First-principles data

PdCo2Si6 (space group P-3m1), -4.5% isotropic strain within the (10-10) plane
functional: DFT (LDA)
c-axis lattice parameter: 9.321 angstrom
mass per unit volume: 5.639 g/cc
mean NN distance: 2.247 angstrom
shortest center-to-vertex distance in the Pd coordination polyhedron: 2.386 angstrom
maximum distance from Pd to its first-shell neighbors: 2.492 angstrom
out-of-plane strain normal to (10-10): 5.948 %

MgZnSn2O6 (space group R3), +0.75% isotropic strain within the (0001) plane
functional: DFT-PBE
hole effective mass (harmonic mean over directions): 2.099 m0

ordered Sn0.2Si0.3Ge0.5 (space group C2)
functional: PET-OMat-S (machine-learned potential)
lowest zone-centre optic mode frequency (negative when imaginary): 79.59 cm-1

LiCuAg6O4 (space group C2)
functional: DFT-PBE
remark: doubtful: the cell's symmetry or starting geometry may have kept it from a lower structure
lattice parameter along the a axis: 8.543 angstrom
cell length b: 9.759 angstrom
c-axis lattice parameter: 5.844 angstrom
mass per unit volume: 7.303 g/cc
mean NN distance: 2.100 angstrom
conventional unit cell angle β: 133.2 deg

GeSb2S4 (space group I-4m2)
functional: PET-MAD-S 1.6 (machine-learned potential)
remark: doubtful: it includes the strain energy of another functional's geometry
heat of formation: -0.1 eV atom⁻¹

SnSiS2Se2, sheet
functional: hybrid DFT (HSE06)
theoretical electronic band gap: 0.8 eV

zinc-blende boron antimonide
functional: GW (G0W0@PBE)
theoretical E_g (direct): 3.179 eV

hexagonal La2O3 (space group P-3m1)
functional: DFT-PBE
static dielectric constant: 31
measured: static permittivity = 30 (approximate value)